At the r2SCAN+rVV10 level, MoO2Br2 adsorbed on a full inhibitor layer of acetic acid (bound by AcOH → C2H3O* + O* + ½ H2; 3.9 per nm²) on clean (110) facet of Mo (1.54 nm² of surface per supercell) shows a min. d(Mo···Mo) between adsorbate and surface of 2.70 Å.